Relaxed structures from a DFT study of N on O's site near the interface of SiO2 on Si3N4

They can include metastable forms and reference structures, such as a clean host or a free molecule. Learned potentials proposed many of the starting structures, and made any amorphous part.

A periodic cell (H22N163O149Si194, charge -1), relaxed in HSE06:
528
Lattice="11.3 11.3 0 -11.3 11.3 0 0.0291 0.0511 25.4063" pbc="T T T"
O -5.021 10.138 0.138
O 6.313 10.152 0.149
Si -4.442 8.624 0.238
Si 6.865 8.627 0.241
N 1.772 6.531 0.311
Si -8.09 9.721 0.317
Si 3.212 9.746 0.307
O -0.827 10.613 0.335
O 10.488 10.567 0.347
O -2.329 5.951 0.378
N -0.601 7.907 0.438
O -2.3 17.178 0.369
N 1.791 17.764 0.358
N -0.587 19.154 0.427
Si -1.629 2.236 0.699
O 4.919 5.882 0.729
Si -1.679 13.55 0.705
N -7.114 8.358 0.823
N 4.187 8.383 0.811
O 4.991 17.217 0.799
N 1.666 9.312 0.875
N 1.671 20.556 0.885
O -0.167 2.88 0.965
O -0.229 14.25 0.951
Si 1.205 1.933 1.074
N -7.531 11.13 1.105
N 3.785 11.157 1.094
Si 1.143 13.33 1.07
Si -5.238 16.082 1.052
Si 6.128 16.1 1.09
Si 3.36 3.782 1.23
N -2.964 3.093 1.3
Si -5.802 10.904 1.288
Si 5.515 10.916 1.29
N -3.016 14.397 1.282
Si 3.478 15.131 1.341
Si -1.293 6.639 1.408
Si -1.298 17.906 1.404
N -5.049 12.337 1.606
N 6.275 12.343 1.627
N -6.286 14.797 1.642
O 2.546 13.846 1.693
N 5.088 14.815 1.734
N -4.672 7.961 1.825
N 6.61 7.957 1.819
N 9.264 12.157 1.847
O -8.762 13.799 1.839
Si 1.527 6.135 1.917
Si -0.695 11.137 1.896
Si 10.612 11.109 1.906
N -2.053 12.183 1.854
N -0.104 5.52 1.988
N -0.1 16.808 2.007
Si 1.52 17.432 1.978
Si -3.552 12.907 2.074
Si 7.789 12.902 2.075
N 0.664 12.192 2.224
N 0.674 0.834 2.256
N 2.712 4.969 2.298
N 2.711 16.263 2.35
N -4.187 5.281 2.435
Si -6.266 8.412 2.376
Si 5.022 8.424 2.368
N -4.244 16.578 2.405
Si 1.301 9.202 2.568
Si 1.298 20.49 2.582
Si -5.829 13.471 2.677
Si 5.529 13.46 2.728
Si -3.251 3.895 2.797
N -6.093 10.048 2.807
N 5.205 10.06 2.806
Si -3.301 15.203 2.781
N -2.152 7.122 2.904
H -1.028 9.06 2.949
N -0.321 9.782 2.861
Si -7.545 11.01 2.895
Si 3.758 11.026 2.885
Si -3.93 18.209 2.936
N -2.172 18.386 2.888
H -1.031 20.315 2.931
N -0.33 21.043 2.869
Si -3.902 6.923 2.95
N 1.472 7.55 3.053
N 1.472 18.838 3.084
Si -0.314 4.626 3.444
H 3.627 6.872 3.447
N -4.274 13.871 3.388
N 7.084 13.853 3.411
N -8.916 10.167 3.525
N 2.382 10.191 3.511
Si -0.339 15.916 3.453
H 3.609 18.197 3.469
N -6.987 12.549 3.635
N 4.311 12.57 3.638
N -1.806 3.861 3.741
N -6.898 7.479 3.687
N 4.392 7.488 3.677
N 0.859 14.727 3.748
N -1.838 15.154 3.721
Si 0.706 1.699 3.827
N 0.866 3.433 3.759
Si 2.387 4.229 3.795
Si 0.7 12.996 3.832
Si 2.365 15.537 3.855
H -1.577 1.878 4.103
H -1.584 13.163 4.088
N -0.838 1.298 4.465
Si -1.643 6.72 4.532
N -0.843 12.588 4.456
Si -1.665 18.012 4.524
N -0.138 6.005 4.635
N -4.481 7.377 4.577
N 6.81 7.371 4.567
N -0.157 17.297 4.642
N 2.415 5.656 4.699
Si 1.351 6.913 4.691
N 2.396 16.961 4.741
Si 1.329 18.215 4.726
N -9.343 12.44 4.907
N 1.954 12.443 4.902
N 3.436 3.519 4.961
N 3.418 14.822 4.998
N -2.861 5.559 5.116
Si 5.229 7.2 5.145
Si -9.415 10.719 5.099
Si 1.888 10.717 5.093
Si -7.777 13.158 5.089
Si 3.52 13.16 5.103
N -2.88 16.851 5.111
Si -6.062 7.2 5.154
H -3.915 13.764 5.191
H 7.419 13.77 5.196
Si -2.291 15.314 5.441
Si -2.265 4.025 5.451
N 0.321 10.414 5.672
N 0.318 21.715 5.678
N -2.041 7.782 5.845
Si -1.023 11.607 5.779
Si 10.278 11.613 5.782
N -2.054 19.079 5.835
Si 3.298 4.975 5.927
Si -3.519 6.85 5.916
N -3.26 14.005 5.945
Si -3.533 18.148 5.911
N 4.856 5.661 6.01
N 8.061 14.019 5.959
Si 3.301 16.285 5.961
N 4.861 16.96 6.017
N 1.864 7.686 6.191
N -8.24 10.139 6.245
N 3.062 10.141 6.239
N 1.85 18.993 6.214
N -2.385 10.681 6.273
N 8.915 10.682 6.274
H -0.468 16.286 6.342
H -0.437 4.987 6.356
H -5.759 10.665 6.427
H 5.545 10.666 6.425
N -6.244 8.269 6.55
N 5.056 8.271 6.541
N -1.138 15.585 6.635
N -1.122 4.302 6.651
N -7.13 12.833 6.679
N 4.172 12.83 6.683
Si -7.952 8.521 6.793
Si 3.348 8.517 6.782
Si -2.012 9.083 6.89
Si -2.017 20.382 6.884
Si -7.032 11.132 6.968
Si 4.272 11.128 6.969
N -0.581 0.845 7.328
N -0.575 12.147 7.318
N 2.279 5.158 7.352
N -4.305 6.554 7.391
Si 0.351 10.637 7.376
N 2.281 16.467 7.376
Si -5.522 16.571 7.42
Si 5.789 16.57 7.426
N -4.311 17.854 7.389
Si 0.345 21.936 7.381
Si -3.842 13.786 7.54
Si 7.467 13.79 7.545
N -5.245 14.843 7.646
N 6.059 14.841 7.648
Si 1.832 6.782 7.719
N -3.614 9.16 7.733
N 7.684 9.161 7.732
Si -3.329 10.893 7.742
Si 7.974 10.894 7.745
Si 1.829 18.089 7.741
Si -4.981 8.133 7.841
Si 6.316 8.135 7.839
N -0.545 9.283 7.946
N -4.512 12.168 7.912
N 6.792 12.17 7.914
N -0.551 20.577 7.948
N -9.677 11.505 8.142
N 1.627 11.508 8.139
Si -6.63 13.843 8.078
Si 4.673 13.845 8.082
Si -1.047 3.794 8.239
Si -1.053 15.09 8.229
N 0.585 3.153 8.274
N 3.162 7.685 8.313
N 0.582 14.456 8.264
N 3.164 18.989 8.324
Si 0.528 1.491 8.413
Si 0.528 12.793 8.406
N -2.375 2.716 8.505
N -2.379 14.011 8.494
Si 1.958 4.062 8.618
Si 1.953 15.36 8.628
N -7.093 10.844 8.697
N 4.21 10.845 8.697
N 4.898 5.543 8.843
N 4.903 16.84 8.846
N 0.587 6.946 8.925
N -8.037 14.385 8.877
N 3.262 14.385 8.878
N 0.584 18.248 8.941
N -2.429 11.16 9.18
N 8.87 11.16 9.186
Si -5.644 11.67 9.229
Si 5.659 11.672 9.229
Si 0.244 8.598 9.287
Si 0.236 19.901 9.295
Si 4.293 7.017 9.43
Si -8.713 10.969 9.429
Si 2.59 10.969 9.427
Si 4.298 18.314 9.434
N -5.683 8.144 9.457
N 5.612 8.15 9.455
N -1.077 4.86 9.584
Si -1.895 12.756 9.569
Si 9.408 12.755 9.574
N -1.081 16.156 9.575
H -6.026 16.286 9.6
H 5.277 16.283 9.604
N -6.21 13.157 9.703
N 5.09 13.158 9.704
N 1.693 9.545 9.856
N 1.687 20.846 9.86
N -0.214 1.263 9.972
N -0.216 12.565 9.964
H -1.916 4.818 10.142
H -1.934 16.138 10.112
N 1.714 4.835 10.151
Si 0.251 5.741 10.19
N 1.704 16.125 10.162
Si 0.243 17.037 10.197
N -4.836 10.649 10.29
N 6.463 10.653 10.294
Si -7.74 13.595 10.409
Si 3.561 13.595 10.411
Si -3.252 11.181 10.669
Si 8.048 11.184 10.675
N -8.896 12.292 10.665
N 2.404 12.293 10.663
Si -5.426 9.136 10.833
Si 5.869 9.14 10.836
N -0.392 8.676 10.879
N -0.396 19.98 10.888
N 3.865 6.494 11.026
H -2.498 7.035 11.03
N -2.86 12.877 10.969
N 8.444 12.879 10.974
N 3.863 17.788 11.026
H -2.501 18.34 11.035
Si 2.929 5.021 11.34
Si 2.925 16.32 11.344
Si 0.65 0.858 11.372
Si 0.649 12.155 11.363
Si 1.174 9.208 11.453
Si 1.173 20.509 11.457
N -7.639 14.771 11.707
N 3.667 14.775 11.707
N -0.126 6.251 11.83
Si -1.323 7.534 11.757
N -0.132 17.551 11.835
Si -1.326 18.837 11.764
O -4.241 8.745 11.91
O 7.054 8.75 11.913
N -6.818 9.162 11.905
N 4.479 9.17 11.912
N -2.59 10.76 12.222
N 8.706 10.763 12.23
Si -7.531 7.631 12.309
Si 3.767 7.637 12.309
N -10.349 10.672 12.27
N 0.949 10.672 12.264
N 2.041 8.014 12.39
N 2.042 19.314 12.391
Si -2.216 12.472 12.479
Si 9.085 12.475 12.486
N -0.508 1.592 12.6
N -0.511 12.891 12.586
O 2.236 5.417 12.769
O 2.234 16.719 12.772
Si 1.157 6.615 12.926
O -5.716 16.037 12.933
O 5.607 16.033 12.936
Si 1.155 17.918 12.927
Si -3.85 9.934 12.992
Si 7.442 9.94 12.996
N -5.2 11.058 13.022
N 6.093 11.062 13.028
N -1.687 8.164 13.307
Si -6.672 10.232 13.302
Si 4.623 10.237 13.315
Si -6.789 14.829 13.257
Si 4.524 14.833 13.251
N -1.688 19.464 13.315
H -1.114 8.974 13.51
O -8.019 11.112 13.497
O 3.27 11.109 13.511
H -1.119 20.279 13.517
O -5.895 13.539 13.588
O 5.399 13.536 13.591
N -6.636 7.049 13.744
N 4.66 7.059 13.745
O -3.261 12.944 13.655
O 8.033 12.953 13.653
Si -9.578 10.743 13.784
Si 1.708 10.74 13.784
Si -5.284 5.958 13.911
O -3.838 6.749 13.884
Si -4.789 12.444 13.943
Si 6.51 12.447 13.948
Si -5.291 17.265 13.9
O -3.846 18.057 13.868
Si 0.119 13.18 14.125
Si 0.11 1.869 14.15
O 1.176 14.389 14.197
O 1.129 3.108 14.269
O 0.844 6.885 14.505
Si -2.879 7.936 14.514
O 0.845 18.19 14.507
Si -2.891 19.239 14.511
O 3.574 3.717 14.611
N -3.719 9.438 14.642
N 7.575 9.443 14.645
O -10.327 11.879 14.608
O 0.942 11.871 14.606
O 3.592 15.039 14.607
O 1.511 9.424 14.667
O 1.53 20.729 14.672
N -6.437 9.542 14.885
N 4.864 9.551 14.903
O -1.079 2.047 15.206
Si -6.769 7.916 15.234
Si 4.528 7.922 15.238
O -1.047 13.439 15.189
O -5.092 5.162 15.32
O -5.085 16.466 15.303
Si 2.24 14.595 15.416
Si 2.232 3.296 15.458
Si 1.536 8.022 15.452
O -4.897 11.828 15.455
O 6.407 11.835 15.461
Si 1.545 19.325 15.453
Si -5.004 10.191 15.622
Si 6.301 10.199 15.639
O 3.058 7.634 15.815
O 3.063 18.927 15.818
O -2.168 7.747 15.948
O -2.196 19.048 15.952
O 2.426 13.183 16.241
O -5.652 7.4 16.317
O 5.641 7.398 16.321
O -8.873 13.179 16.276
O 1.559 4.379 16.509
O 1.527 15.67 16.452
Si -4.952 5.973 16.709
Si -4.969 17.263 16.7
Si -1.048 1.953 16.812
Si -1.051 13.278 16.79
O -0.798 17.099 16.835
O -0.764 5.807 16.866
O 0.839 8.248 16.88
O 0.843 19.542 16.881
Si -1.98 6.794 17.241
O -5.139 9.966 17.231
O -2.534 12.826 17.159
O 8.782 12.807 17.238
Si -2.008 18.088 17.236
O 0.113 0.957 17.302
O -3.461 6.106 17.327
O 6.193 9.99 17.256
O 0.104 12.27 17.269
O -3.482 17.394 17.334
Si 0.224 4.659 17.444
Si -9.583 12.195 17.41
Si 1.709 12.199 17.37
Si 0.207 15.964 17.395
O -0.723 3.366 17.466
O -9.313 10.569 17.503
O 1.984 10.58 17.474
O -0.726 14.666 17.506
O -5.842 16.401 17.701
O 5.485 16.438 17.747
Si 1.246 9.254 18.101
Si 1.237 20.545 18.11
O -6.606 14.094 18.418
O 4.701 14.099 18.386
Si -3.319 13.085 18.537
Si -5.453 10.767 18.615
Si 5.878 10.787 18.646
Si 8.002 13.113 18.608
O -4.015 14.545 18.553
O 7.293 14.569 18.573
O -1.637 7.53 18.654
O -0.179 9.695 18.74
O -4.444 11.99 18.701
O 2.29 12.868 18.726
Si -5.483 15.217 18.727
Si 5.819 15.218 18.736
O -1.651 18.814 18.651
O -0.189 20.977 18.746
O -6.9 11.463 18.768
O 4.414 11.467 18.763
O 6.867 12.023 18.768
O -9.011 12.857 18.769
O 0.586 16.372 18.895
O 0.55 5.023 18.959
Si 3.852 12.941 19.136
O 2.144 8.418 19.18
Si -7.449 12.939 19.183
O 2.114 19.688 19.198
Si -1.302 8.851 19.552
Si -1.31 20.13 19.557
O -2.249 12.812 19.707
O -2.721 9.581 19.782
O 8.589 9.584 19.799
O 9.05 12.906 19.804
O -5.246 9.825 19.922
O 6.08 9.875 19.974
O -5.481 15.989 20.133
O 3.873 6.584 20.223
O 5.757 15.92 20.18
O 3.844 17.84 20.196
Si 2.532 7.48 20.474
Si 0.74 16.255 20.496
Si 2.52 18.75 20.477
Si 0.816 4.938 20.564
O 1.983 3.828 20.666
O -7.328 13.376 20.721
O 3.93 13.4 20.68
O 1.843 15.096 20.721
O 1.333 6.461 20.869
Si -3.919 9.836 20.857
Si 7.42 9.879 20.898
O 1.324 17.721 20.912
Si 4.892 5.627 21.072
O -0.682 8.759 21.059
Si 4.847 16.903 21.081
O -0.679 19.985 21.056
Si -2.331 12.292 21.236
Si 9.076 12.305 21.307
O -0.643 15.836 21.286
O -0.524 4.461 21.378
O -3.629 11.322 21.49
O 10.315 11.296 21.529
O 7.752 11.35 21.545
Si 3.135 14.533 21.512
Si 3.197 3.241 21.557
O -1.054 11.374 21.589
O 2.874 8.481 21.715
O 2.906 19.708 21.734
O 4.123 4.519 21.952
O -5.514 6.534 21.978
O 5.839 6.57 21.955
O -4.034 8.704 22.01
O 7.304 8.746 22.05
O -2.34 13.704 22.031
O 3.998 15.83 21.957
Si -0.451 9.978 22.135
Si -0.425 21.211 22.125
O -2.055 2.326 22.204
O 1.151 21.508 22.345
O 1.125 10.299 22.353
Si -1.265 14.849 22.459
Si -1.044 3.543 22.652
O 2.653 13.756 22.818
Si -4.494 7.397 22.878
Si 6.828 7.424 22.886
O -8.582 13.786 22.854
Si -9.089 9.169 22.971
Si 2.186 9.234 22.958
O -0.022 13.987 23.005
O 1.531 4.904 23.344
O -3.223 6.48 23.284
O -3.2 17.8 23.296
O 0.177 2.878 23.415
O -1.175 9.509 23.496
O -1.147 20.762 23.497
O -1.961 4.345 23.738
Si 1.401 14.24 23.685
O -1.989 15.626 23.682
O 1.241 8.213 23.789
O 1.452 15.917 23.752
O 1.283 19.423 23.801
Si 1.733 3.143 23.965
O 3.677 6.606 23.986
O 3.671 17.833 24.019
O -8.069 9.794 24.072
O 3.216 9.851 24.062
N -5.201 7.781 24.393
N 6.11 7.791 24.398
Si -2.985 16.659 24.438
Si -2.967 5.366 24.45
Si 2.461 5.584 24.458
Si 2.534 16.798 24.594
H -1.761 13.11 24.741
H 9.531 13.091 24.746
O 1.495 13.194 24.918
O 1.64 1.747 24.973
O -4.379 4.761 25.034
O -4.397 16.067 25.01
N 2.859 4.059 25.083
Si -6.601 7.16 25.143
Si 4.685 7.18 25.121
Si -1.36 9.296 25.083
Si -1.342 20.562 25.086
O 3.342 15.529 25.199
O -2.88 8.912 25.325
O 8.439 8.875 25.345
Si 1.053 8.038 25.38
Si 1.071 19.281 25.391
